Computed values

Calculations on an O atom (bonded to 1 In and 3 Zn; 2.56 Å from the defect) at an O vacancy holding one H (charge -1; as H on metal; the missing O was bonded to 1 In and 3 Zn; nearest metals In at 1.7 Å, Zn at 1.9 Å, Zn at 2.0 Å, Zn at 2.2 Å and Zn at 3.1 Å) in amorphous In-Zn mixed oxide with a molar In-to-Zn ratio of 1:3 with LAK on r²SCAN geometries (remark: such values missed their lab check; a learned potential made the glass; it may ionize in a larger cell; metals trap two of the electrons, and in HSE06 such forms are almost never as stable as charge +1) yield a NQCC C_Q for ¹⁷O of -1.50 MHz. With DFT (r2SCAN), we obtain for Pd diffusion via vacancies in MoSi2 in I4/mmm, #139 (substitutional on the Mo site, paired with a Mo vacancy, chemical potentials limited by the elemental phases or spontaneous vacancy formation, competing compounds neglected) (remark: this method missed its lab check; may not be converged with the cell's size; an upper bound; diffusion in real samples may be far faster) an activation energy for diffusion including vacancy formation in the molybdenum-rich limit of 9.96 eV and an activation energy for diffusion including vacancy formation in the silicon-rich limit of 8.55 eV. Calculations on an O atom (in Cl3MoO; bonded to Mo) of the adsorbed product of the step MoOCl4 → MoOCl3* + Cl* on bare (111)-oriented platinum surface (adsorbed at a surface density of 0.94 × 10¹⁴ per cm²) with r²SCAN ΔSCF on r²SCAN+rVV10 geometries (remark: its lab check passed, but had no case like this; the program warned about the relaxation's electronic state; the product may have lower forms) yield an O 1s BE (vs. E_F, one-point calibration to experiment) of 530.14 eV. With rev-vdW-DF2, we obtain for the band of the antisymmetric Mo-F stretch of F bonded to Al and Mo (mixed with the motion of the slab's own bonds; 2 modes per cell) at the reacting site after the step MoF6 → MoF5* + F* on Al(111) with no preadsorbed species (cell area 1.1 nm²) (remark: such values missed their lab check in r2SCAN+rVV10; the product may have lower forms; less sure, as it couples to atoms that were held) an ω_harm (intensity-weighted mean) of 329 cm⁻¹. With optB88-vdW//rev-vdW-DF2, we obtain for CCH2CHCCCHCHC(ads) → CCHCHCCCHCHC(ads) + H(ads) on the Ir(100) surface (remark: the same calculation in rev-vdW-DF2 missed its lab check) a transition-state energy relative to the adsorbed reactant of 0.87 eV. With LAK on r²SCAN geometries, we obtain for InAs (F-43m) with Pb on 1.56% of the In sites (2.8×10²⁰ cm⁻³) (periodic array of neutral dopants, at the undoped r2SCAN+rVV10 lattice, no spin-orbit coupling) (remark: not checked against measurements; dopant states pin the Fermi level, so the carrier count is an estimate) a magnetic moment per dopant atom of 0.91 Bohr magnetons, a Pb local moment of 0.11 Bohr magnetons and a magnetic moment on the atoms neighboring Pb of 0.34 Bohr magnetons. With HSE06-D3(BJ)//r²SCAN+rVV10, we obtain for the etch step (*Ge)GeBr3 + F(g) → *Ge• + GeBr3F(g) (F• breaking the last Ge-Ge back bond; once the site has reacted with 2 Br2) on mono-Br-terminated Ge(100)-(2×1) (one Br bonded to each dimer atom) (1.28 nm² surface cell) (remark: this method missed its lab check on barriers; includes the strain of a crowded layer; other bonds change too; semilocal DFT tends to lower or remove radicals' barriers) an energy barrier of the back reaction from the adsorbed products of 4.71 eV and an E_a,overall (largest rise from any state to a later one, incl. desorption) of 0.56 eV. With ωB97M-V/SMD//B3LYP-D4 with 12 explicit outer waters plus a DLPNO-CCSD(T) correction found without them, we obtain for the reaction [Hg(C3H4N2)(H2O)5]²⁺ + C3H4N2 ⇌ [Hg(C3H4N2)2(H2O)2]²⁺ + 3 H2O in aqueous solution (ligand, in any protonation state: pyrazole) (remark: the same calculation in ωB97M-V/SMD missed its lab check; the method's mean absolute error on like measurements is 2.3 log units) a common logarithm of the equilibrium binding constant at 25 °C of 9.7.